Within r2SCAN meta-GGA, the Mössbauer hyperfine parameters of 193Ir in BiIrO4 in C2/c is found to have a ΔEQ(Ir) of 2.73 mm/s, a main component Vzz of the EFG tensor at Ir of 16.8 ×10²¹ V/m² and a ηQ(Ir) of 0.58.

The Mössbauer hyperfine parameters of 193Ir in Sr5IrSnN2 in P4/mmm was studied in r2SCAN+rVV10, where its ΔEQ(Ir) equals -11.05 mm/s, its main component Vzz of the EFG tensor at Ir equals -71.6 ×10²¹ V/m² and its ηQ(Ir) equals 0.00.

The Mössbauer hyperfine parameters of 193Ir in Y6IrAg5 in Cmmm was studied in r2SCAN meta-GGA, where its ΔEQ(Ir) equals -0.48 mm/s, its main component Vzz of the EFG tensor at Ir equals -3.13 ×10²¹ V/m² and its ηQ(Ir) equals 0.07.

The Mössbauer hyperfine parameters of 197Au in Sr2Au6Si in Fm-3m was studied in r2SCAN meta-GGA, where its ΔEQ(Au) equals -1.88 mm/s, its main component Vzz of the EFG tensor at Au equals -17.7 ×10²¹ V/m² and its ηQ(Au) equals 0.00.

Within r2SCAN meta-GGA, the Mössbauer hyperfine parameters of 197Au in Mg3AuBi in P21/m is found to have a ΔEQ(Au) of 2.66 mm/s, a main component Vzz of the EFG tensor at Au of 25.1 ×10²¹ V/m² and a ηQ(Au) of 0.07.

The Mössbauer hyperfine parameters of 197Au in Sc2PtAuGa4 in Amm2 was studied in r2SCAN meta-GGA, where its ΔEQ(Au) equals 1.27 mm/s, its main component Vzz of the EFG tensor at Au equals 11.7 ×10²¹ V/m² and its ηQ(Au) equals 0.37.

Within r2SCAN meta-GGA, the 197Au Mössbauer spectrum of Pd4PtAu4 in I4/mmm is found to have a ΔEQ(Au) of 0.07 mm/s.

The 197Au Mössbauer spectrum of WPd6Au in P4/mmm was studied in r2SCAN meta-GGA, where its ΔEQ(Au) equals 0.66 mm/s, its main component Vzz of the EFG tensor at Au equals 6.22 ×10²¹ V/m² and its ηQ(Au) equals 0.00.

The Mössbauer hyperfine parameters of 197Au in Ca2RuAuN in P4/mmm was studied in r2SCAN meta-GGA, where its ΔEQ(Au) equals 1.29 mm/s, its main component Vzz of the EFG tensor at Au equals 12.1 ×10²¹ V/m² and its ηQ(Au) equals 0.00.

Within r2SCAN+rVV10, the 197Au Mössbauer spectrum of Rb2AuGaCl6 in P1 is found to have a ΔEQ(Au) of -4.28 mm/s, a main component Vzz of the EFG tensor at Au of -40.3 ×10²¹ V/m² and a ηQ(Au) of 0.05.

Within r2SCAN meta-GGA, the Mössbauer hyperfine parameters of 197Au in Y6Ir5Au in Immm is found to have a ΔEQ(Au) of -0.25 mm/s, a main component Vzz of the EFG tensor at Au of -2.26 ×10²¹ V/m² and a ηQ(Au) of 0.47.

Within r2SCAN meta-GGA, the Mössbauer hyperfine parameters of 193Ir in IrGa5 in I4/mcm is found to have a ΔEQ(Ir) of -0.60 mm/s, a main component Vzz of the EFG tensor at Ir of -3.89 ×10²¹ V/m² and a ηQ(Ir) of 0.00.

Within r2SCAN+rVV10, the Mössbauer hyperfine parameters of 193Ir in La4IrTe2Se in P2/m is found to have a ΔEQ(Ir) of -6.82 mm/s, a main component Vzz of the EFG tensor at Ir of -43.9 ×10²¹ V/m² and a ηQ(Ir) of 0.21.

The Mössbauer hyperfine parameters of 193Ir in Ti3Co2Ir in P4/mmm was studied in r2SCAN meta-GGA, where its ΔEQ(Ir) equals -1.85 mm/s, its main component Vzz of the EFG tensor at Ir equals -12.0 ×10²¹ V/m² and its ηQ(Ir) equals 0.00.

The Mössbauer hyperfine parameters of 197Au in SrAgAu in Pnma was studied in r2SCAN meta-GGA, where its ΔEQ(Au) equals 1.87 mm/s, its main component Vzz of the EFG tensor at Au equals 17.3 ×10²¹ V/m² and its ηQ(Au) equals 0.33.

Within r2SCAN meta-GGA, the Mössbauer hyperfine parameters of 197Au in Ca4PdAgAu2 in R-3m is found to have a ΔEQ(Au) of 0.07 mm/s.